Computed values

[r2SCAN] CuNi2Se6 (C2/m), [010] axis strained uniaxially by -2% (remark: doubtful: it relaxed to a cell whose proportions differ from the given one's by over 8%): volume per atom = 18.9 Å³/atom